At the r2SCAN+rVV10 shifted to the HSE06 gap level, Ba2Cu2PuSe5 (C2/m) shows a refractive index at long wavelengths of 3.29, an electronic permittivity of 10.8, a refractive index at 589 nm of 2.78, a birefringence at long wavelengths of 0.746, a birefringence at 589 nm of 0.366 and an onset of direct absorption at 1 per μm of 0.60 eV.

According to DFT (r2SCAN), Cs2NaAl3F12 (R-3m) has an electron density of states mass of 0.50 m_e, an effective density of conduction states at 300 K of 8.8e+18 per cm³, a distance to the next conduction band of 1.70 eV, a hole mass of 16 m_e, a hole density of states mass of 25 m_e and an effective density of valence states at 300 K of 3.2e+21 per cm³.